Task: estimate the HSE06 on r2SCAN geometries result for an O atom (of a hydroxyl; neighbours In at 2.14 Å (which has 6 O), In at 2.19 Å (6 O), In at 2.39 Å (6 O); H at 0.989 Å; 0.99 Å from the defect) at an O vacancy holding two H (charge +2; as one H on metal and a hydroxyl; the missing O was bonded to 4 In; nearest metals In at 2.0 Å, In at 2.1 Å, In at 2.4 Å, In at 2.6 Å and In at 3.5 Å) in a-In-Zn-O (cation ratio In:Zn = 1:1) (remark: such values missed their lab check; a learned potential made the glass).
Answer: ¹⁷O quadrupole coupling C_Q (eQV_zz/h) -4.80 MHz and asymmetry parameter η of the electric field gradient tensor 0.67

Task: estimate the LAK result for PdHg (P2₁3) (r2SCAN-relaxed structure).
Answer: ρ₀ × λ, isotropic constant electron mean free path 13.3 ×10⁻¹⁶ Ω m²

Q: What does rev-vdW-DF2 give for Sc(cyclo[C(CH2)CHCHCHCH])(MeCp) adsorbed on Sc/Si-terminated ScSi(010) (axes c < a < b)?
A: The net Bader charge of the adsorbate is -0.73 e, the ΔΦ upon adsorption (1 adsorbate per 1.6 nm²) is 0.02 eV and the highest unscaled harmonic adsorbate frequency ω_max is 3139 cm⁻¹.

Q: What does a collision-limit estimate on r2SCAN-D4//PBE0-D3(BJ) give for the gas-phase reaction LaCp2(CF3) → LaCp2 + CF3 (remark: not checked against measurements)?
A: The maximum possible log10 k∞ at 200 °C, k∞ in s⁻¹ is -16.8, the maximum possible log10 k∞ at 300 °C, k∞ in s⁻¹ is -10.7 and the maximum possible log10 k∞ at 400 °C, k∞ in s⁻¹ is -6.5.

Q: What does r2SCAN-D4/SMD//B3LYP-D4 with no outer waters and a literature proton hydration energy give for the aqueous-phase conversion of [CoF₂(H₂O)₄]⁺ to [CoF₂(OH)(H₂O)₃] with release of H⁺ (remark: the same calculation in ωB97M-V/SMD missed its lab check; the method's mean absolute error on like measurements is 4.0 log units; a closed shell was kept, though an open one is lower)?
A: The acid ionization constant (pK_a) at 25 °C is 2.2.

Q: What does PBE0-D3(BJ) give for gaseous [RuCp(CO)2]2?
A: The smallest Ru-C interatomic distance, central atom to ligand is 1.850 angstrom, the d_max(Ru-C), center to ligand is 2.289 angstrom, the IAO atomic charge at the Ru centre is 0.60 e, the Bader charge of the central Ru atom is 0.71 e and the separation of the two central atoms is 2.721 angstrom.

Q: What does HISS give for interstitial H in amorphous In-Ga-Zn oxide (In:Ga:Zn = 5:1:3) (168-atom sample no. 4, Fermi level at the conduction band minimum, against ½H2) (remark: a learned potential made the glass; not checked against measurements; includes a lasting rearrangement of the glass)?
A: The defect formation energy at the lowest-energy site (q = -1, OH beside two trapped electrons) is 0.15 eV.

Task: estimate the rev-vdW-DF2//PBE0-D3(BJ) result for the gas-phase reaction P(CH3)3 → P(CH3)2 + CH3.
Answer: molar enthalpy of reaction at 298 K 301.3 kJ/mol

Task: estimate the scalar-relativistic r2SCAN result for a pair of neutral Sn and Tl atoms in vacuum (lowest-energy spin-unrestricted solution found).
Answer: number of spin-up minus spin-down electrons with the atoms 1.6 Å apart 1, number of spin-up minus spin-down electrons with the atoms 1.8 Å apart 1, number of spin-up minus spin-down electrons with the atoms 2 Å apart 1, number of spin-up minus spin-down electrons with the atoms 2.2 Å apart 3, number of spin-up minus spin-down electrons with the atoms 2.4 Å apart 3 and number of spin-up minus spin-down electrons with the atoms 2.6 Å apart 3

Task: estimate the r2SCAN result for an H-occupied O vacancy in amorphous In-Zn oxide with In:Zn = 1:2 (one H–Zn bond (1.74 Å) and one H–In bond (1.95 Å), first O neighbour of H at 2.56 Å, defect in the +1 charge state) (remark: a learned potential made the glass; this method's wavenumbers just missed their lab check).
Answer: wavenumber of the stiffest harmonic H mode 1390 cm⁻¹ and Bader charge of the hydrogen atom -0.48 e

Task: estimate the HSE06 result for an interstitial O2 molecule in amorphous In-Ga-Zn oxide (In:Ga:Zn = 2:1:1) (at a site beside a void where it rests at charge 0 as a triplet O2 molecule, with O bonded to no metal, and O bonded to Zn at 2.49 Å) (remark: a learned potential made the glass; not checked against measurements, and a related check on crystals missed; one site in one model; includes a lasting rearrangement of the glass).
Answer: effective U parameter (correlation energy) 0.07 eV

Task: estimate the r2SCAN result for wurtzite GaN co-doped with Zn (8.33% of cation sites) and Hf (8.33% of cation sites) ((0001) growth plane, 0% biaxial strain, disorder represented by a single quasi-random Ga₄₀Zn₄Hf₄N₄₈ supercell) (remark: the same calculation in r2SCAN+rVV10 missed its lab check).
Answer: ε∞ perpendicular to c 5.64 and electronic dielectric constant along [0001] 5.86

Q: What does rev-vdW-DF2 give for the reaction Ni(dmap)2* + O* → Ni(CH3N(CH2)CH2CH(CH3)O)(dmap)* + OH* on Ni(111) (dmap: 1-dimethylamino-2-propoxide) (remark: this method missed its lab check)?
A: The activation barrier from reactants adsorbed at infinite separation is 1.39 eV.

Task: estimate the r2SCAN result for the Ag_Cu-H_i pair in Cu (Fm3̄m) (supercell with 108 lattice sites) (remark: not checked against measurements).
Answer: binding energy Eb in the most energetically favorable arrangement identified (positive values indicate attraction) 0.015 eV

Task: estimate the r2SCAN+rVV10//rev-vdW-DF2 result for the reaction CHCO* → CH* + CO* on Mo(111) (remark: the same calculation in rev-vdW-DF2 missed its lab check).
Answer: ETS − EIS, with the adsorbed reactant as initial state 0.55 eV

Q: What does scalar-relativistic r2SCAN give for a pair of neutral Li and In atoms in vacuum (lowest state found, classical two-body scattering using the repulsive portion of V(R), COM collision energy) (remark: not checked against measurements)?
A: The MTCS at 100 eV is 2.16 Å², the MTCS at 300 eV is 1.12 Å², the MTCS at 1000 eV is 0.472 Å² and the MTCS at 3000 eV is 0.189 Å².